DFT results

Crystal & Space group & Case & Theory & Remark & Lattice contribution to the thermal conductivity along a within one grain of size 100 nm [W/m-K] & κL along b in a single 100 nm grain [W/m-K] & c-axis lattice thermal conductivity of a single 100 nm grain [W/m-K] \\
\hline
BaDyCuTe3 & Cmcm & at 600 K & r2SCAN+rVV10 & - & 1.1 & 0.43 & 0.64 \\
MgAl2O4 & P3m1 & calculated at 300 K & r2SCAN & - & 13 & 13 & 12 \\
Sr3Ga3Ge2SbO14 & P321 & calculated at 300 K & r2SCAN & - & 1.4 & 1.4 & 2.0 \\
CdCl2-type CoCl2 & - & calculated at 300 K & r2SCAN+U+rVV10 & - & 6.2 & 6.2 & 0.81 \\
Ag2GaS3 & Cc & at 300 K & r2SCAN & metallic, and in good metals electrons carry most of the heat; the lattice part leaves out scattering by electrons, so may be too high & 0.78 & 0.77 & 0.99 \\
NaGdSe2 & R-3m & at 600 K & r2SCAN+rVV10 & - & 2.0 & 2.0 & 0.65 \\
MnRuSe2 & P-4m2 & at 600 K & r2SCAN+rVV10 & metallic, and in good metals electrons carry most of the heat; the lattice part leaves out scattering by electrons, so may be too high & 4.3 & 4.3 & 0.60 \\
Cr2Se3 & P-31c & at 600 K & r2SCAN & metallic, and in good metals electrons carry most of the heat; the lattice part leaves out scattering by electrons, so may be too high & 2.9 & 2.9 & 1.6 \\
SrMnGe & P4/nmm & calculated at 600 K & r2SCAN+rVV10 & - & 3.0 & 3.0 & 1.6 \\
BaSrMgSe3 & Pnma & at 600 K & r2SCAN+rVV10 & - & 0.77 & 1.0 & 0.63 \\
Mg7NiO8 & P4/mmm & at 600 K & r2SCAN+U & - & 9.6 & 9.6 & 8.6 \\
K2YF5 & Pnma & at 300 K & r2SCAN & - & 1.0 & 1.5 & 1.0 \\